Crystal	Symmetry	Case	Theory	Median mean free path of heat-carrying phonons [nm]	Thermal-conductivity-weighted median phonon group velocity [km/s]	Median lifetime of heat-carrying phonons [ps]
Na2[B(OH)4]Cl	P4/nmm	at 300 K	DFT-r2SCAN	8.6	2.7	3.0